Simulation summary

| formula | case | theory | remark | result |
|---|---|---|---|---|
| Ga vacancy with added 3 H near the interface of amorphous SiO2 on amorphous InGaZnO4 (model 2) | 2.4 Å deep in a-InGaZnO4, measured from interface 1 | TASK | one site in one model; a metastable level in HSE06; the glass itself may hold the carrier; includes a wider rearrangement of the stack; an unsure charge correction; the same calculation in HSE06 missed its lab check | ε(+4/+3) − E_VBM, a-InGaZnO4 0.77 eV; ε(+3/+2) − E_VBM, a-InGaZnO4 0.09 eV |
| oxygen vacancy with incorporated hydrogen near the interface between amorphous Al2O3 and the amorphous InGaZnO4 beneath it | 6.6 Å deep in a-InGaZnO4, measured from interface 2 | DFT-r2SCAN | one site in one model; a metastable level in HSE06; the glass itself may hold the carrier; the passivant doesn't stay bonded at the defect; includes a wider rearrangement of the stack; the same calculation in HSE06 missed its lab check | ε(+2/+1) − E_VBM, a-InGaZnO4 0.78 eV |